First-principles data

Q: What does r2SCAN+rVV10 give for one NH3 molecule in vitreous SiO2 (transition state with closest guest–host pair H···O at 2.14 Å, in one cell's bottleneck, bounded by a ring of 9 Si plus 9 O and centred 1.99 Å from the nearest atom of the glass without the guest) (remark: a learned potential made the glass; a lower path may be missing)?
A: The 7th highest harmonic eigenfrequency of the guest with the glass immobilised is 650 cm-1, the 8th highest harmonic eigenfrequency of the guest with the glass immobilised is 590 cm-1, the 9th highest harmonic eigenfrequency of the guest with the glass immobilised is 350 cm-1, the 10th highest harmonic eigenfrequency of the guest with the glass immobilised is 250 cm-1 and the 11th highest harmonic eigenfrequency of the guest with the glass immobilised is 170 cm-1.